First-principles data

- (001)-oriented Bi2ThO4Te surface in P4/mmm: r2SCAN+rVV10 surface energy 0.66 J/m²